Calculated properties

La5NO2Se2S2 (C2/m) by SevenNet-0 (machine-learned potential) => bulk modulus 69 GPa
monoclinic RaAs3 (C2/m), La atom occupying a Ra lattice site, 1/8 substitution by r²SCAN+SOC (remark: doubtful: it includes the strain energy of another functional's geometry) => substitution energy 0.03 eV
orthorhombic AgCu2PS4 (Pmn21), C atom occupying a P lattice site, x_C = 12.5% by DFT (LDA) => calculated widest gap near the Fermi level 1.004 eV, calculated gap between filled and empty levels 0.000 eV
tetragonal LaTiAlGe2 (I-4m2), (100) facet, thickness t = 8.1 Å by r²SCAN+SOC => work function 3.83 eV
orthorhombic Au8Ag3In2 (Cmmm), (110) facet, thickness t = 7.0 Å by DFT-HSE06 => density of states within about 0.2 eV of the Fermi level 0.299 states/eV per atom
rhombohedral NaLuSe2 (R-3m), (11-20) facet, thickness t = 8.0 Å by DFT-r2SCAN => ionization energy 5.23 eV
tetragonal Hf2Ni2Au (P4/mbm), (100) facet, thickness t = 6.9 Å by DFT-r2SCAN => work function 3.80 eV
rhombohedral Al5PAsSb3 (R3m), Ge atom occupying an Al lattice site (next to 3 P and 1 Sb), 1/20 substitution by HISS (remark: doubtful) => net spin moment of the cell 0.500 μB, largest spin moment on one atom 0.072 μB
hexagonal Au3Zn (P-6m2), Ga atom occupying a Zn lattice site, 1/9 substitution by r²SCAN+D4+SOC (remark: doubtful) => density of states within about 0.4 eV of the Fermi level 0.348 states/eV per atom
orthorhombic SrAg2In5 (Immm) by DFT-PBEsol => formation energy -0.23 eV per atom
cubic TaRhCu4 (F-43m), neutral Cu on the Ta site, 24-atom supercell by DFT-r2SCAN => mean outward shift of the defect site's first shell of neighbours 0.006 Å, largest shift of a host atom 0.126 Å
orthorhombic In7AlP8 (Fmm2), neutral P on the In site (site 1 of 3), 32-atom supercell by DFT-r2SCAN => net spin moment of the cell 0.000 μB, largest spin moment on one atom 0.000 μB
rhombohedral In3Ga2N5 (R3m), neutral native N interstitial, 30-atom supercell by DFT-r2SCAN => largest shift of a host atom 0.695 Å
triclinic LaY2PS2 (P1) by DFT-PBEsol => density of states within about 0.4 eV of the Fermi level 0.386 states/eV per atom, energy of mixing from Y3PS2 and La3PS2 in the C2/m structure 17.39 meV/atom
monoclinic La4LuScO9 (Cm), S atom occupying an O lattice site (site 7 of 9), 1/18 substitution by DFT-PBEsol => lattice constant a 19.03 Å, lattice constant b 4.007 Å, lattice constant c 6.288 Å, mean distance from the doped site to its 3 nearest neighbours 2.509 Å, change in volume per atom 1.938 %
tetragonal SrRh2SiAs (I4mm), (100) facet, thickness t = 8.2 Å by DFT-HSE06 => work function 3.94 eV